DFT results

- PtTeS, sheet: LDA (VWN) (remark: doubtful: it includes the strain energy of another functional's geometry) mixing enthalpy ΔH_mix with respect to PtTe₂ and PtS₂ in the same 2D structure 36.38 meV/atom